DFT results

aqueous [Ni(C5H7O2)(OH)(H2O)3], octahedral, triplet, ligand bound by 2 carbonyl O; ligand, in any protonation state: acetylacetonate
functional: B3LYP-D4/C-PCM with no outer waters
shortest bond length from Ni to the ligand's carbonyl O: 2.012 Å
longest bond length from Ni to the ligand's carbonyl O: 2.023 Å
Ni–OH bond length: 2.015 Å
shortest Ni–O(aqua) bond length: 2.143 Å
length of the longest nickel–water bond: 2.213 Å